Computed values

Q: What does LAK on r²SCAN geometries give for a Zn atom (bonded to 4 O and 1 H; to 4 O without the defect; 2.16 Å from the defect) at interstitial H (charge -1; as H on metal; nearest metals Zn at 1.6 Å, Zn at 1.9 Å, In at 2.0 Å, Zn at 2.2 Å and In at 3.4 Å) in amorphous indium gallium zinc oxide with an atomic ratio of In:Ga:Zn = 5:1:6 (remark: such values missed their lab check; a learned potential made the glass; usually not the lowest form at this charge)?
A: The ⁶⁷Zn quadrupolar coupling constant C_Q is -9.2 MHz.

Task: estimate the GGA-PBEsol result for a single Mg adatom at a close-packed step of Pt(100).
Answer: energy at the lower step edge relative to the terrace -0.326 eV

Q: What does LAK on r²SCAN geometries give for an O atom (bonded to 1 Ga and 2 Zn; to 1 Ga and 3 Zn without the defect; 3.72 Å from the defect) at an O vacancy holding two H (charge 0; as two H on metals; the missing O was bonded to 4 Zn; nearest metals Zn at 1.6 Å, Zn at 2.1 Å, Zn at 2.1 Å, Zn at 2.7 Å and Zn at 3.5 Å) in amorphous Ga-Zn oxide (Ga:Zn = 1:5) (remark: such values missed their lab check; a learned potential made the glass; includes a lasting rearrangement of the glass)?
A: The ¹⁷O quadrupolar coupling constant C_Q is 2.83 MHz.

Task: estimate the HSE06+D3(BJ) result for substitutional Mo on the Si site near the interface of amorphous SiO₂ on monolayer MoS₂ (layer: amorphous SiO₂, distance from interface 2: 6.9 Å, bonded atoms: 4 O) (remark: one site in one model; includes a wider rearrangement of the stack; this method missed its lab check).
Answer: effective U for charge state 0 2.98 eV

Q: What does optB86b-vdW on r²SCAN geometries give for Sn migration by the vacancy mechanism in TaB2 in P6/mmm (on Ta's site, paired with a vacancy of Ta) (remark: not checked against measurements)?
A: The vacancy–solute binding energy, positive for attraction is 0.30 eV.

Q: What does PBE0-D3(BJ) on r²SCAN+rVV10 geometries give for the reaction Si-N + HBr → Si-Br + H-N of one molecule with one Si-N bond in Hf₂Si₂O₅N₂ in non-crystalline form (one site chosen for a low TS energy: bond length 1.78 Å, Si under attack bound to 2 O and 2 N, departing N bound to 1 Si and 3 Hf at 98°, 112° and 136° from the bond) (remark: barely checked against measurements; a learned potential made the glass; other bonds change too; probably about 0.2 eV too low, to judge by coupled cluster on molecules; the search is unsure in glasses with a metal; the highest of 2 saddles; includes the molecule's move from another atom, where it may react more easily; a higher saddle may lie on the way)?
A: The activation energy relative to the molecule's lowest-energy state next to the bond is 1.51 eV.

Q: What does HSE give for Te on O's site in alpha-Al2O3 in R-3c (in its lowest form at each charge) (remark: not checked against measurements)?
A: The hydrostatic strain-induced shift in formation energy for charge state q = 0 at ΔV/V = -1.5% is 684 meV, the hydrostatic strain-induced shift in formation energy for charge state q = 0 at ΔV/V = +1.5% is -674 meV, the change in defect formation energy at -2% biaxial strain in the (001) plane for charge state 0 is 1453 meV, the change in defect formation energy at +2% biaxial strain in the (001) plane for charge state 0 is -1440 meV, the change in defect formation energy at -1% strain under uniaxial stress along [100] for charge state 0, most favorable orientation is 241 meV and the change in defect formation energy at +1% strain under uniaxial stress along [100] for charge state 0, most favorable orientation is -277 meV.

Q: What does HSE06 + one-dimensional multiphonon theory give for the Fe_{Ga}-Hᵢ complex in hexagonal gallium nitride (M_tot = 5 μ_B at q = +1, M_tot = 4 μ_B at q = 0, metastable state at q = 0) (remark: a lower electronic state was found; other routes probably dominate; depends on where the coupling is taken; such values missed their lab check badly, and real capture can be far faster)?
A: The direct nonradiative multiphonon hole capture cross section at room temperature, initial charge state 0 is 2.8e-20 cm², the direct nonradiative multiphonon hole capture cross section at T = 150 K, initial charge state 0 is 1.5e-20 cm², the direct nonradiative multiphonon hole capture cross section at T = 450 K, initial charge state 0 is 6.4e-20 cm², the hole trapping coefficient at room temperature via direct multiphonon emission, trap charge state 0 prior to capture is 2.9e-13 cm³/s and the apparent activation energy Eσ for hole capture at charge 0, from the cross-section near 300 K is 0.04 eV.

Q: What does r²SCAN+rVV10 give for the reaction SiCl3* → SiCl2* + Cl* (further dissociation; following Si2Cl6 → SiCl3* + SiCl3*; the grafted Si is bonded to one O of the surface; SiCl3 = trichlorosilyl) on bare anatase TiO2(101) (1.16 nm² cell) (remark: not checked against measurements; other bonds change too; the initial surface has a lower form)?
A: The reaction energy is -2.10 eV.

Task: estimate the RPBE on rescaled r²SCAN geometries result for the Bᵢ defect in Ta₄N₅ in No. 87 (energetically favored site, boron surrounded by 3 N, supplied by B₂H₆ decomposition giving off H₂) (remark: not checked against measurements).
Answer: solution energy E_sol excluding zero-point energy 3.10 eV and energy of solution corrected for zero-point vibrations using r2SCAN frequencies 2.82 eV

Task: estimate the r²SCAN result for yttrium-doped bulk AlN in the graphite-like hexagonal phase (sheets held planar, 16.7% total doping on a cation basis, alternating doped and undoped sheets) (Al₄₀Y₈N₄₈ cell at its equilibrium lattice parameters) (remark: not checked against measurements).
Answer: a 3.414 Å and lattice parameter c 4.371 Å

Q: What does rev-vdW-DF2 give for the reaction MoCp2* → Mo(Cp)* + (Cp)* on Si-terminated Mo5Si3(110) (remark: this method missed its lab check; the barrier may be far too high, as the path may not begin at the reactant's lowest pose; the saddle is mainly another motion than the bond's breaking)?
A: The forward activation barrier from the adsorbed reactant is 1.04 eV.